Calculated properties

CeCo2GeSi (I4mm) | MACE-MPA-0 (machine-learned potential) (remark: without LO-TO splitting) | top zone-centre optical mode: 339 1/cm
CsCl-type AlFe, under biaxial strain of +1% in the (110) plane | DFT-PBEsol | net magnetic moment μ: 0.36 Bohr magnetons per atom